Ge1 O16 P4 Sn3 in P2_1
functional: r2SCAN meta-GGA
shear modulus: 42 GPa
Young's modulus: 100 GPa

N2 Sc1 Ta2(01-18) slab in R-3m
functional: r2SCAN meta-GGA
surface energy: 2.32 J/m2

Nb1 Ni6 Zr1(001) slab in Cmmm, no spin
functional: DFT (PBEsol)
surface energy: 2.54 J/m2

H2 K7 La5 O10 in P-3m1
functional: r²SCAN+U ΔSCF, scaled to measurement
estimated energy of Ce³⁺'s lowest 4f-5d absorption: 2.57 eV

alpha-Ga2O3 in R-3c, Ga vacancy
functional: the study of a defect (r²SCAN+rVV10, against HSE06's band edges, with one trapped carrier's self-interaction removed)
defect's formation energy in mid-gap, under the growth that favours it: 4.57 eV

thallium(I) metavanadate(010) slab in Pbcm
functional: r²SCAN+rVV10
surface energy: 0.52 J/m2

Gd1 O6 Rb3 Sc2 in P6_322
functional: PBEsol, at the ground state's structure
estimated depth of Ce³⁺'s 5d level below the conduction band: 0.37 eV

I4 Mg1 Sn1 in P-3m1, neutral Sn vacancy (VSn)
functional: r2SCAN meta-GGA
change of the net moment by a vacancy: 0.00 μB